Computed values

diamond cubic Si (space group Fd-3m), As on Si's site next to Se on Si's site, net spin 0 μB at charge +1 and 1 μB at charge 0; HSE; generalized coordinate change ΔQ, charge states +1/0 0.84 amu^½ Å; maximum atomic displacement between charge states +1 and 0 0.08 Å